Calculated properties

With RPBE on rescaled r2SCAN geometries, we obtain for a free-standing 1.46 nm diameter [111] nanowire of PtAl (space group P213) (98 atoms per repeat, as Al49Pt49) a DOS at EF of 0.421 states/(eV atom). With PBEsol on rescaled r2SCAN geometries, we obtain for a free-standing 1.15 nm thick (111) film of Al (space group Fm-3m) (5 atomic layers) a DOS at EF of 0.434 states/(eV atom). Calculations on randomly located aluminum vacancy defects (V_Al) in HfAl (space group Cmcm) (6.2 per 100 lattice sites, or 12% of the Al sites) with r2SCAN on PBEsol geometries yield a DOS at EF of 0.63 states/(eV atom). Calculations on a free-standing 1.47 nm diameter [111] nanowire of Au (space group Fm-3m) (69 atoms per repeat) with PBEsol on rescaled r2SCAN geometries yield a DOS at EF of 0.367 states/(eV atom).